gallium nitride (F-43m, cubic), under [100] uniaxial tensile stress / DFT-r2SCAN / transverse strain (along [010], at 1% tensile strain) -0.3 % / transverse strain (along [010], at 2.5% tensile strain) -0.8 % / transverse strain (along [010], at 5% tensile strain) -1.6 % / transverse strain (along [010], at 7.5% tensile strain) -2.3 % / transverse strain (along [010], at 10% tensile strain) -3.0 % / transverse strain (along [010], at 12.5% tensile strain) -3.5 %
indium nitride (P6_3mc, hexagonal), hexagonal wurtzite, tensile loading parallel to [2-1-10], cell otherwise free to deform / DFT-r2SCAN / transverse strain (perpendicular to the load and to [0001], at 1% tensile strain) -0.4 % / transverse strain (perpendicular to the load and to [0001], at 2.5% tensile strain) -1.0 % / transverse strain (perpendicular to the load and to [0001], at 5% tensile strain) -2.1 % / transverse strain (perpendicular to the load and to [0001], at 7.5% tensile strain) -3.1 % / transverse strain (perpendicular to the load and to [0001], at 10% tensile strain) -4.3 % / transverse strain (perpendicular to the load and to [0001], at 12.5% tensile strain) -5.5 %